DFT results

1. Al4CrO5(OH)5 (P21/m): a symmetry test for polarity (on r2SCAN+rVV10's structure) ideal switching field 0.0 MV/cm
2. LiBe2BS4 (I-4): a symmetry test for polarity (on r2SCAN's structure) ideal switching field 0.0 MV/cm
3. MoO3·H2O (P1): a switching path (energies and Berry phases in r2SCAN+D4) ideal switching field 77.4 MV/cm
4. WSF4 (I4mm): a switching path (energies and Berry phases in r2SCAN+rVV10) ideal switching field 33.2 MV/cm
5. boehmite (aluminium oxyhydroxide) (Cmc21): a switching path (energies and Berry phases in r2SCAN+D4) ideal switching field 45.4 MV/cm
6. Fe2InO4 (C2/m): a symmetry test for polarity (on r2SCAN's structure) ideal switching field 0.0 MV/cm
7. BiSbAsF9 (C2): a switching path (energies and Berry phases in r2SCAN) ideal switching field 30.1 MV/cm
8. TbO(OH) (terbium oxyhydroxide) (P21/m): a symmetry test for polarity (on r2SCAN+rVV10's structure) ideal switching field 0.0 MV/cm
9. CdSnF4 (Aem2): a switching path (energies and Berry phases in r2SCAN+rVV10) ideal switching field 14.7 MV/cm
10. CaBrCl (calcium bromide chloride) (Pnma): a symmetry test for polarity (on r2SCAN+rVV10's structure) ideal switching field 0.0 MV/cm
11. WO3 (tungsten(VI) oxide) (R3c): a switching path (energies and Berry phases in r2SCAN) ideal switching field 6.9 MV/cm
12. Pb2DyNbO6 (R3): a switching path (energies and Berry phases in r2SCAN) ideal switching field 5.1 MV/cm
13. MgCrO4·5H2O (P-1): a symmetry test for polarity (on r2SCAN+rVV10's structure) ideal switching field 0.0 MV/cm
14. GeBrCl (Pmn21): a switching path ideal switching field 0.4 MV/cm
15. pharmacolite (CaHAsO4·2H2O): a switching path (energies and Berry phases in r2SCAN+rVV10) ideal switching field 299.6 MV/cm
16. Ag2MnZrS4 (Pm): a switching path (energies and Berry phases in r2SCAN+rVV10) ideal switching field 84.0 MV/cm
17. wurtsalt ZnZrN2 (P3m1): a switching path (energies and Berry phases in r2SCAN) ideal switching field 30.7 MV/cm
18. K5Ti3O6F5 (P21): a switching path (energies and Berry phases in r2SCAN+rVV10) ideal switching field 5.7 MV/cm
19. Al3BC3 (P63cm): a switching path (energies and Berry phases in r2SCAN) ideal switching field 4.4 MV/cm
20. CsLaGeTe4 (P21): a switching path (energies and Berry phases in r2SCAN) ideal switching field 10.1 MV/cm
21. K2(HTeO3)2·H2O (P21): a switching path (energies and Berry phases in r2SCAN+rVV10) ideal switching field 21.9 MV/cm
22. NaMoO3F (P21/m): a symmetry test for polarity (on r2SCAN's structure) ideal switching field 0.0 MV/cm
23. NbI2Cl3 (P21): a switching path (energies and Berry phases in r2SCAN+rVV10) ideal switching field 28.9 MV/cm